Calculated properties

1. Lu3Si5 in contact with Si(111): r2SCAN meta-GGA interface energy 0.31 J/m²
2. LaSi in contact with ZnS(001): r2SCAN meta-GGA interface energy -1.05 J/m²
3. Pt2Ga3 on InAlAs2(001): r2SCAN meta-GGA interface energy 0.88 J/m²
4. Ni3Sn4 in contact with β-Ga2O3(001): r2SCAN meta-GGA interface energy 1.41 J/m²
5. CoAl on GaN(10-10): r2SCAN meta-GGA interface energy 2.03 J/m²
6. ScP in contact with 3C-SiC(100): r2SCAN meta-GGA interface energy 2.11 J/m²
7. ZrSi2 in contact with Si(100), with S segregation: r2SCAN meta-GGA interface energy 0.76 J/m²
8. YB12 in contact with InGaP2(110): r2SCAN meta-GGA interface energy 1.59 J/m²